| Crystal | System | Theory | Remark | Result |
|---|---|---|---|---|
| amorphous InGaZnO4 | nearest metal to an H on metal at an O vacancy holding one H (charge -1; with two electrons trapped on metals) | LAK on r2SCAN geometries | such values missed their lab check; a learned potential made the glass; some sites may ionize in a larger cell; some sites include a lasting rearrangement of the glass; most sites are probably less stable than at charge +1 | average absolute value of e²qQ/h (C_Q) for ⁶⁷Zn at 15 such sites occupied by zinc 21.0 MHz; min abs(C_Q) of ⁶⁷Zn over 15 sites where the atom is Zn 13.3 MHz; maximum magnitude of the ⁶⁷Zn quadrupolar coupling constant C_Q over 15 sites where that atom is Zn 30.6 MHz; 1σ scatter of absolute ⁶⁷Zn C_Q values over 15 sites occupied by Zn 4.8 MHz; size of the quadrupole coupling C_Q of ⁶⁷Zn (mean over the 12 sites where it's bonded to 3 O and 1 H) 21.0 MHz; size of the quadrupole coupling C_Q of ⁶⁷Zn (mean over the 3 sites where it's bonded to 4 O and 1 H) 21.4 MHz |
| amorphous mixed oxide of indium, gallium and zinc in the atomic proportions 1:1:4 | nearest metal to an H on metal at an O vacancy holding one H (charge +1) | DFT (r2SCAN) | such values missed their lab check; a learned potential made the glass; some sites include a lasting rearrangement of the glass | average absolute value of e²qQ/h (C_Q) for ⁶⁷Zn at 6 such sites occupied by zinc 18.8 MHz; min abs(C_Q) of ⁶⁷Zn over 6 sites where the atom is Zn 5.8 MHz; maximum magnitude of the ⁶⁷Zn quadrupolar coupling constant C_Q over 6 sites where that atom is Zn 35.2 MHz; 1σ scatter of absolute ⁶⁷Zn C_Q values over 6 sites occupied by Zn 9.9 MHz; ⁷¹Ga nuclear quadrupole coupling constant C_Q (mean absolute value, 5 sites with Ga in that position) 20.8 MHz; smallest absolute ⁷¹Ga NQCC (C_Q) across 5 sites where that atom is Ga 10.0 MHz |